{"compound": "amorphous HfO2 with 6.7 OH per nm²", "system": "C atom (bonded to H and 2 O) of intact adsorbed HCOOH, coverage 0.84 per nm²", "method": "PBEsol ΔSCF on r²SCAN+rVV10 geometries", "remark": "its lab check passed, but had no case like this; one small patch, and a learned potential made the glass; at best metastable, as a reacted form is lower; less sure, as electrons probably drifted into a level that the hole pulls down", "C 1s core-level binding energy (CLBE, from the surface's pre-adsorption vacuum level, aligned to one measured peak) [eV]": 293.40}
{"compound": "yttrium-doped wurtzite Zn0.67Mg0.33O (12.5% of the cation sites) with 6.25% compensating cation vacancies", "system": "stress-free, one quasi-random Zn23Mg16Y6O48 cell", "method": "r²SCAN+rVV10", "remark": "not checked against measurements", "a lattice parameter [Å]": 3.336, "lattice parameter c [Å]": 4.990}
{"compound": "amorphous SiO2 with a surface Si-CH3 density of 4.1 nm⁻²", "system": "surface C atom (bonded to 3 H, and to N of the adsorbate; 2.4 Å above the adsorbate-free surface's top heavy atom) beside reacted NF3 (split into CH3F2N (with CH3 from the slab, with no bond to the surface) and F (on Si)), coverage 0.69 per nm²", "method": "r²SCAN ΔSCF on r²SCAN+rVV10 geometries", "remark": "its lab check passed, but had no case like this; one small patch, and a learned potential made the glass; other products may be lower", "C 1s core-level binding energy (CLBE, from the surface's pre-adsorption vacuum level, aligned to one measured peak) [eV]": 291.93}
{"compound": "beta-gallium oxide", "system": "N_O, charge +1, on the O site with 3 Ga at 1.84 to 1.94 Å, atom: Ga with 3 O at 1.83 to 1.87 Å and 1 N at 1.96 Å, 2.0 Å from the defect", "method": "PBEsol ΔSCF on r²SCAN geometries", "remark": "such values missed their lab check, which had only other elements", "Ga 2p core-level shift relative to the same site in the perfect crystal [eV]": 0.39, "ΔEB(Ga 2p) relative to the perfect-crystal Ga site average [eV]": 0.45}
{"compound": "Si3Ge (space group P-4m2) in which Sb replaces 2.08% of the Ge atoms (2.5×10²⁰ cm⁻³)", "system": "ordered alloy, periodic array of neutral dopants, at the undoped r2SCAN lattice, no spin-orbit coupling", "method": "TASK on r²SCAN geometries", "remark": "the same calculation in HSE06 missed its lab check", "calculated energy gap change of the dopant-free host with an equal number of excess electrons in a homogeneous neutralizing background [eV]": -0.010}
{"compound": "the gas-phase oxidative addition RhCp + CH3CH2I → Rh(C2H5)CpI", "method": "ωB97M-V//ωB97X-D3(BJ)", "remark": "this method missed its lab check on transition metals' reaction enthalpies", "H(products) − H(reactants) at 298 K [kJ/mol]": -240.9, "free enthalpy of reaction ΔrG at 100 °C and 1 bar [kJ/mol]": -171.7, "free enthalpy of reaction ΔrG at 200 °C and 1 bar [kJ/mol]": -152.6, "free enthalpy of reaction ΔrG at 300 °C and 1 bar [kJ/mol]": -133.7, "free enthalpy of reaction ΔrG at 400 °C and 1 bar [kJ/mol]": -114.9}
{"compound": "gas-phase reaction ZnCl(OEt) → ZnCl + OEt", "method": "PBE0-D3(BJ)", "remark": "not checked against measurements", "enthalpy of bond dissociation at 298 K [kJ/mol]": 321.0, "reaction entropy change at 298 K, 1 bar [J/(mol K)]": 161}
{"compound": "AlN(10-10) with all Al on-top sites singly occupied by NH2 and all N on-top sites by H", "system": "band of the bend of NH bonded to three Al (the lower in wavenumber of 2 such; 2 modes per cell) at the reacting site before the step N-H* + SiMe3(NMe2) → N-SiMe3* + HNMe2, 0.9 nm² cell", "method": "r²SCAN+rVV10", "remark": "not checked against measurements", "IIR per cell (E ⊥ surface) [km/mol]": 0.4}
{"compound": "the gas-phase reaction HfCp2Cl2 + H2O → HfCp2Cl(OH) + HCl", "method": "CCSD(T)//PBE0-D3(BJ)", "remark": "not checked against measurements", "molar enthalpy of reaction, Δ_rH_m, at 298 K [kJ/mol]": 43.5}
{"compound": "CH3C(CH2)(CH3)NH2* dissociation to CH3C(CH)(CH3)NH2* + H* at the (0001) surface of ruthenium", "method": "harmonic transition-state theory on optB88-vdW//rev-vdW-DF2", "remark": "the same calculation in rev-vdW-DF2 missed its lab check on barriers", "log10 of the forward rate constant in s⁻¹ at 200 °C": 10.1, "log10 of the forward rate constant in s⁻¹ at 300 °C": 10.7, "log10 of the forward rate constant in s⁻¹ at 400 °C": 11.1, "lg(k_rev/s⁻¹) at 300 °C, site-normalised, unit coverages": 7.1}
{"compound": "otherwise H-terminated Si(110)", "system": "gain peak (mostly the Si-H stretch of SiH bonded to three Si) in the infrared difference spectrum (after less before, reacting groups only, field normal to the surface, 20 cm-1 line width) of the step SiH2Cl2(g) → SiH2Cl* + Cl* (at two bonded surface atoms (bare Si and bare Si)), 1.3 nm² cell", "method": "r²SCAN+rVV10", "remark": "not checked against measurements; this method's intensities are noisy on Si and Ge, and weak ones by twofold or more; the product may have lower forms", "IR band strength gained per cell, quoted for a single line with the same peak height [km/mol]": 5.0}
{"compound": "InGaZnO4 in a low-density amorphous state at 5.24 g/cm³", "system": "O atom (bonded to 1 In, 1 Ga and 2 Zn; 2.42 Å from the defect) at an O vacancy holding two H (charge 0; as two H on metals; the missing O was bonded to 2 Ga and 1 Zn; nearest metals Zn at 1.7 Å, Ga at 2.0 Å, Ga at 2.7 Å, Zn at 2.8 Å and Zn at 3.5 Å)", "method": "HSE06 on r²SCAN geometries", "remark": "such values missed their lab check; a learned potential made the glass; includes a lasting rearrangement of the glass", "nuclear quadrupole coupling constant C_Q of ¹⁷O [MHz]": 1.26}
{"compound": "(000-1)-oriented 4H-SiC with bilayer surface steps and an adlayer of H", "system": "band of the umbrella of SiH3 bonded to Si (one mode per cell) at the reacting site after the step SiH2(g) + H* → SiH3* (at a surface Si atom at a step's edge; with very narrow terraces), 2.6 nm² cell", "method": "rev-vdW-DF2", "remark": "not checked against measurements; the product may have lower forms", "IIR per cell (E ⊥ surface) [km/mol]": 47}
{"compound": "clean (111) facet of Cu", "system": "reaction [C2H5O]* + RuCp2 → C5H5* + [C2H5O]Ru(C5H5) (RuCp2 = bis(cyclopentadienyl)ruthenium) at a full inhibitor layer of ethanol (bound by EtOH → C2H5O* + ½ H2; 4.7 per nm²), 1.48 nm² cell, gas at 10 Pa", "method": "transition-state theory on rev-vdW-DF2//r²SCAN+rVV10", "remark": "not checked against measurements; a lower path may exist; an inhibitor lifts off the surface, over an unknown barrier; from a constrained structure, not a true saddle; the true top may be higher; with estimated vibrations", "log10 of the site-normalised net rate (s⁻¹) at 150 °C, parallel reactions not considered": -29.3, "log10 of the site-normalised net rate (s⁻¹) at 250 °C, parallel reactions not considered": -23.6, "log10 of the site-normalised net rate (s⁻¹) at 350 °C, parallel reactions not considered": -19.8}
{"compound": "SiClOCH(CH2N(CH3)2)(CH3) adsorbed on Ni/Si-terminated NiSi(010) (axes b < a < c)", "method": "rev-vdW-DF2", "remark": "some starts fell apart, so it may be short-lived", "Si–Cl bond length in the adsorbate [Å]": 2.13}
{"compound": "boron arsenide (BAs)", "space_group": "F-43m, #216", "system": "in tension along [100], other stresses relaxed", "method": "DFT-r2SCAN", "ΔV/V0 at 1% tensile strain [%]": 0.6, "ΔV/V0 at 2.5% tensile strain [%]": 1.6, "ΔV/V0 at 5% tensile strain [%]": 3.4, "ΔV/V0 at 7.5% tensile strain [%]": 5.3, "ΔV/V0 at 10% tensile strain [%]": 7.4, "ΔV/V0 at 12.5% tensile strain [%]": 9.6}
{"compound": "dissociation of adsorbed AlFI into adsorbed AlF and I on the Al/Rh-terminated RhAl(110) surface", "method": "rev-vdW-DF2", "remark": "DFT didn't follow the whole path", "breaking Al-I bond distance at the TS [Å]": 2.73, "rigid-slab imaginary frequency at the first-order saddle point, given as a positive number [1/cm]": 25, "Bader charge on the adsorbate in the transition state (net) [e]": 0.59, "ΔZPE‡ (forward) [eV]": 0.00}
{"compound": "polar orthorhombic (Pca21) HfO2 with Y on 6.25% of the cation sites and compensating vacancies on 1.56% of the O sites", "system": "(001) film at +3% biaxial strain, one quasi-random Hf30Y2O63 cell, single domain, axis 1 the long one and 3 along the polarization as counted from fluorite", "method": "DFT (LDA)", "remark": "not checked against measurements", "elastic stiffness coefficient c11 (Voigt notation) [GPa]": 233, "elastic stiffness coefficient c22 (Voigt notation) [GPa]": 353, "elastic stiffness coefficient c33 (Voigt notation) [GPa]": 334, "elastic stiffness coefficient c23 (Voigt notation) [GPa]": 105, "elastic stiffness coefficient c13 (Voigt notation) [GPa]": 73, "elastic stiffness coefficient c12 (Voigt notation) [GPa]": 63}
{"compound": "amorphous indium gallium zinc oxide with an atomic ratio of In:Ga:Zn = 2:1:1", "system": "O atom (bonded to 3 In at 2.09 to 2.15 Å), defect-free, quenched sample 5", "method": "HSE06 on r²SCAN geometries", "remark": "such values missed their lab check; a learned potential made the glass", "nuclear quadrupole coupling constant C_Q of ¹⁷O [MHz]": 4.68}
{"compound": "a free-standing (011) film of 3 cation layers cut from monoclinic (P21/c) Hf0.5Zr0.5O2", "system": "Hf and Zr in alternate planes, bare", "method": "r²SCAN+rVV10", "remark": "not checked against measurements", "average bond distance in metal layer 1 counting from the face with the higher vacuum energy [Å]": 2.065, "average bond distance in metal layer 2 counting from the face with the higher vacuum energy [Å]": 2.099, "average bond distance in metal layer 3 counting from the face with the higher vacuum energy [Å]": 2.048}
{"compound": "substitutional nitrogen impurity (N_O) in an amorphous oxide of In and Ga in the atomic ratio 3:1", "method": "HISS", "remark": "a learned potential made the glass; not checked against measurements, and a related check on crystals missed; a single hole may be bound too weakly", "standard deviation over sites of the effective correlation energy U [eV]": 0.67}
{"compound": "corundum (alumina)", "system": "C_i, net spin 0 μB at charge +2 and 1 μB at charge +1, in a metastable form at charge +2", "method": "DFT-HSE06", "remark": "the same atoms are lower as another defect; one charge is never the lowest (negative U); such energies were too low in their lab check", "optical ionization energy (vertical) for electron detrapping from charge +1 [eV]": 5.94, "vertical optical emission energy, defect to valence band, charge +1 before capture [eV]": 2.18}
{"compound": "MoO(N(CH3)2)/Mo(110)", "method": "rev-vdW-DF2", "minimum Mo-Mo bond length between adsorbate and surface [Å]": 2.41, "shortest N-Mo distance (adsorbate N, surface Mo) [Å]": 2.24, "shortest O-Mo distance (adsorbate O, surface Mo) [Å]": 2.10, "Mo–N bond length in the adsorbate [Å]": 2.12, "longest C-N bond length in the adsorbate [Å]": 1.48, "Mo–O bond length in the adsorbate [Å]": 2.14}
{"compound": "isolated neutral Sn–Hf atom pair", "system": "lowest electronic state found, relative to the separate atoms", "method": "scalar-relativistic PBE0", "remark": "not checked against measurements", "potential energy of interaction with the atoms 0.4 Å apart [eV]": 7986.9, "potential energy of interaction with the atoms 0.45 Å apart [eV]": 5495.2, "potential energy of interaction with the atoms 0.5 Å apart [eV]": 3889.0, "potential energy of interaction with the atoms 0.6 Å apart [eV]": 2103.9, "potential energy of interaction with the atoms 0.7 Å apart [eV]": 1203.3, "potential energy of interaction with the atoms 0.8 Å apart [eV]": 706.7}